| formula | case | theory | remark | ΔBE(N 1s) relative to N coordinated to 2 C and one Ta in gaseous Ta(NtBu)(NEt2)3 [eV] | initial-state part of the N 1s shift (relative to N bonded to 2 C and Ta in gaseous Ta(NtBu)(NEt2)3) [eV] | final-state (screening) part of the N 1s shift (relative to N bonded to 2 C and Ta in gaseous Ta(NtBu)(NEt2)3) [eV] |
|---|---|---|---|---|---|---|
| hydroxylated monoclinic HfO2(-111), with 2.3 terminal OH and 2.3 bridging OH per nm² | N atom (in C16H40N4Ta; bonded to 2 C and Ta; one of 2 alike) of reacted Ta(NtBu)(NEt2)3 (turned into C16H40N4Ta (with H from the slab, on O)), coverage 0.57 per nm² | r²SCAN ΔSCF on r²SCAN+rVV10 geometries | not checked against measurements; other products may be lower | -0.23 | 0.61 | -0.84 |